DFT results

wurtzite AlN in P63mc, Os on Al's site, charge -1, spin 1, about C3v symmetry, nucleus: Al with 4 N at 1.87 to 1.93 Å, 3.27 Å from the atom with the most spin, mean of 3 alike
functional: r2SCAN on HSE06 geometries
remark: the isotropic part lacks core polarization
²⁷Al isotropic hyperfine coupling constant: 6.06 MHz
b(²⁷Al) = (A_∥ − A_iso)/2: 0.48 MHz